Calculated properties

amorphous In-Ga-O with In:Ga = 3:1, O atom (neighbours Ga at 1.80 Å (which has 4 O), In at 2.16 Å (6 O), In at 2.18 Å (5 O); 2.98 Å from the defect) at an O vacancy (charge +2; the missing O was bonded to 2 In and 1 Ga; nearest metals In at 2.5 Å, In at 2.6 Å, Ga at 2.9 Å, Ga at 3.1 Å and In at 3.5 Å), spectral broadening 1 eV, measured ZnO peak used as the energy calibration standard; r2SCAN with a full core hole (remark: such values missed their lab check; a learned potential made the glass); O K-edge onset energy (σ = 0.25 Mb): 531.44 eV; E_centroid (O K-edge XAS, 528–548 eV): 538.38 eV; 1st peak energy in O K-XANES (of 4 peaks): 533.4 eV; O K-edge absorption peak energy (2nd of 4 peaks): 536.2 eV; position of the 3rd of 4 oxygen K-edge X-ray absorption peaks: 537.9 eV; energy position of peak 4 of 4 in the O K-edge X-ray absorption near-edge structure: 540.3 eV